Calculated properties

At the r2SCAN+U level, CaCo2F6 in P-31m shows an other spins edge below the valence band top of 0.72 eV and an other spins edge above the conduction band bottom of 0.55 eV.
At the r2SCAN level, Ca2Rh4SnGe3 in P-4m2, tetragonal shows a shear modulus of 35.6 GPa, a Young's modulus of 97.5 GPa, a Poisson ratio of 0.37, a density of 7.40 g/cm³, a hydrostatic bulk modulus of 123 GPa and a universal anisotropy index of 0.33.
At the r2SCAN with spin–orbit coupling level, tetragonal BaBi4Ti4O15 shows a valence spin splitting of 0.00 meV, a valence spin splitting coefficient α of 0.00 eV Å, a conduction spin splitting of 0.00 meV and a conduction spin splitting coefficient α of 0.00 eV Å.
At the r2SCAN+rVV10 level, Y6Bi2SbTe3 in C2/m, monoclinic shows a states at the Fermi level per eV per atom of its element (Y 4d) of 0.65, a states at the Fermi level per eV per atom of its element (Bi 6s) of 0.005, a states at the Fermi level per eV per atom of its element (Bi 6p) of 0.094, a states at the Fermi level per eV per atom of its element (Sb 5s) of 0.004, a states at the Fermi level per eV per atom of its element (Sb 5p) of 0.069 and a states at the Fermi level per eV per atom of its element (Te 5s) of 0.005.